First-principles data

formula; symmetry; functional; result
BiIn2O5; P1; r²SCAN+rVV10; net moment 0.00 μB/atom
TeS7; P21; r²SCAN+rVV10; bulk modulus 11 GPa